Simulation summary

According to HSE06//r2SCAN+rVV10, fluorinated rutile SnO2(110), with 4.7 terminal F and 4.7 bridging F per nm², after replacing 4.7 O per nm² by 2 F each (1.29 nm² cell) (remark: a rebuilt layer, which a real surface needn't reach; sensitive to the slab's thickness) has an energy of the highest occupied electronic state in the slab's upper half, with the vacuum level at zero of -11.78 eV and a CBM of the slab's upper half vs. vacuum of -8.32 eV. At the HSE06//r2SCAN+rVV10 level, initially clean m-HfO2(-111) with an adsorbed HCl density of 10.7 × 10¹⁴ cm⁻² (1.31 nm^2 surface supercell) (remark: a rebuilt layer, which a real surface needn't reach) shows an energy of the highest occupied electronic state in the slab's upper half, with the vacuum level at zero of -8.87 eV and a CBM of the slab's upper half vs. vacuum of -4.18 eV. According to HSE06//r2SCAN+rVV10, the initially bare amorphous InGaZnO4 surface after substitution of 2 Br for each of 0.9 O atoms per nm² (1.16 nm^2 surface supercell) (remark: one patch of a glass that a learned potential made) has an energy of the highest occupied electronic state in the slab's upper half, with the vacuum level at zero of -8.02 eV and a CBM of the slab's upper half vs. vacuum of -5.09 eV. At the HSE06//r2SCAN+rVV10 level, the (010) surface of β-Ga2O3, hydroxylated with 5.8 terminal and 5.8 bridging OH groups per nm², following replacement of 8.7 of these groups per nm² with bromine atoms (1.37 nm^2 surface supercell) (remark: a rebuilt layer, which a real surface needn't reach) shows an energy of the highest occupied electronic state in the slab's upper half, with the vacuum level at zero of -8.09 eV and a CBM of the slab's upper half vs. vacuum of -4.90 eV. According to r2SCAN+rVV10, the GaN(0001) surface precovered with 3/4 ML OH and 1/4 ML H2O atop Ga, with 1.0 HF per nm² then adsorbed (1.05 nm^2 surface supercell) (remark: the polar slab has an unscreened field; the starting surface has a lower form) has an energy of the highest occupied electronic state in the slab's upper half, with the vacuum level at zero of -6.65 eV and a CBM of the slab's upper half vs. vacuum of -3.17 eV. According to HSE06//r2SCAN+rVV10, (0001)-oriented AlN whose top Al sites are 75% NH2-covered and otherwise NH3-covered (1.00 nm^2 surface supercell) (remark: the polar slab has an unscreened field) has an energy of the highest occupied electronic state in the slab's upper half, with the vacuum level at zero of -5.81 eV and a CBM of the slab's upper half vs. vacuum of -0.76 eV. According to HSE06//r2SCAN+rVV10, initially bare MgO(100), after adsorbing 5.7 HF per nm² (1.41 nm² cell) (remark: a rebuilt layer, which a real surface needn't reach) has an energy of the highest occupied electronic state in the slab's upper half, with the vacuum level at zero of -5.84 eV and a CBM of the slab's upper half vs. vacuum of -0.85 eV. At the HSE06//r2SCAN+rVV10 level, 4H-SiC(0001), with one H on each top Si atom, after adsorbing 1.0 HCl per nm² (0.98 nm^2 surface supercell) (remark: a rebuilt layer, which a real surface needn't reach; on the hexagonally stacked one of this polytype's two terraces; r2SCAN+rVV10 missed its lab check on level shifts) shows an energy of the highest occupied electronic state in the slab's upper half, with the vacuum level at zero of -6.89 eV and a CBM of the slab's upper half vs. vacuum of -3.25 eV. According to HSE06//r2SCAN+rVV10, initially bare α-MoO3(010), after replacing 3.1 O per nm² by 2 F each (1.29 nm² cell) (remark: a rebuilt layer, which a real surface needn't reach; the slab may be too thin) has an energy of the highest occupied electronic state in the slab's upper half, with the vacuum level at zero of -9.77 eV and a CBM of the slab's upper half vs. vacuum of -6.37 eV. At the r2SCAN+rVV10 level, Si(110), each top Si atom capped by one H, after adsorption of 1.6 HCl nm⁻² (1.25 nm^2 surface supercell) (remark: a rebuilt layer, which a real surface needn't reach; this method missed its lab check on level shifts) shows an energy of the highest occupied electronic state in the slab's upper half, with the vacuum level at zero of -5.18 eV and a CBM of the slab's upper half vs. vacuum of -3.90 eV. At the HSE06//r2SCAN+rVV10 level, HF/In2O3(111) (bixbyite phase, coverage 10.1 nm⁻², clean starting surface) (1.78 nm^2 surface supercell) (remark: a rebuilt layer, which a real surface needn't reach) shows an energy of the highest occupied electronic state in the slab's upper half, with the vacuum level at zero of -8.38 eV and a CBM of the slab's upper half vs. vacuum of -3.85 eV. According to r2SCAN+rVV10, initially bare β-Si3N4(10-10), after adsorbing 4.5 Cl per nm² (1.32 nm² cell) (remark: a rebuilt layer, which a real surface needn't reach) has an energy of the highest occupied electronic state in the slab's upper half, with the vacuum level at zero of -6.58 eV and a CBM of the slab's upper half vs. vacuum of -3.60 eV. According to r2SCAN+rVV10, Si0.5Ge0.5(100), with OH on each dimer's Si and H on its Ge, on alternate sides of the row, after replacing 0.8 OH per nm² by F (1.23 nm² cell) (remark: one random arrangement of the alloy; this method missed its lab check on level shifts) has an energy of the highest occupied electronic state in the slab's upper half, with the vacuum level at zero of -4.90 eV and a CBM of the slab's upper half vs. vacuum of -3.58 eV. According to r2SCAN+rVV10, α-Al2O3(0001) following HF adsorption on the bare surface to θ = 10.2 nm⁻² (1.37 nm^2 surface supercell) (remark: a rebuilt layer, which a real surface needn't reach) has an energy of the highest occupied electronic state in the slab's upper half, with the vacuum level at zero of -7.63 eV and a CBM of the slab's upper half vs. vacuum of -1.78 eV. At the HSE06//r2SCAN+rVV10 level, OH-terminated a-SiO2 (rearranged) after substitution of Cl for 2.8 OH per nm² (1.45 nm^2 surface supercell) (remark: a rebuilt layer, which a real surface needn't reach; one patch of a glass that a learned potential made) shows an energy of the highest occupied electronic state in the slab's upper half, with the vacuum level at zero of -9.14 eV and a CBM of the slab's upper half vs. vacuum of -2.10 eV. At the r2SCAN+rVV10 level, an originally bare rutile-type TiO2(110) slab with 0.9 O nm⁻² removed and 2 Cl added in place of each (1.15 nm^2 surface supercell) (remark: a rebuilt layer, which a real surface needn't reach; sensitive to the slab's thickness) shows an energy of the highest occupied electronic state in the slab's upper half, with the vacuum level at zero of -8.13 eV and a CBM of the slab's upper half vs. vacuum of -5.62 eV. According to HSE06//r2SCAN+rVV10, the clean (110) surface of InP following HCl adsorption to a coverage of 8.2 molecules/nm² (1.47 nm^2 surface supercell) (remark: a rebuilt layer, which a real surface needn't reach; r2SCAN+rVV10 missed its lab check on level shifts) has an energy of the highest occupied electronic state in the slab's upper half, with the vacuum level at zero of -6.88 eV and a CBM of the slab's upper half vs. vacuum of -4.62 eV. According to r2SCAN+rVV10, 3.7 HF per nm² adsorbed on hydroxylated wurtzite ZnO(0001) with 5.6 bridging OH per nm² (1.08 nm^2 surface supercell) (remark: a rebuilt layer, which a real surface needn't reach; the polar slab has an unscreened field) has an energy of the highest occupied electronic state in the slab's upper half, with the vacuum level at zero of -6.59 eV and a CBM of the slab's upper half vs. vacuum of -4.91 eV. According to HSE06//r2SCAN+rVV10, OH-covered m-ZrO2(-111) with 4.5 nm⁻² bridge-bonded OH, after one-for-one Br-for-OH exchange of 0.8 OH nm⁻² (1.33 nm^2 surface supercell) has an energy of the highest occupied electronic state in the slab's upper half, with the vacuum level at zero of -7.12 eV and a CBM of the slab's upper half vs. vacuum of -2.13 eV.